r2SCAN meta-GGA predicts that weberite-type TaHo3O7 has a formation energy of -3.76 eV/atom.

anisotropic Eliashberg theory in PBEsol predicts that AgTaS2 in P-6m2 has a superconducting temperature by anisotropic Eliashberg theory of 1.7 K.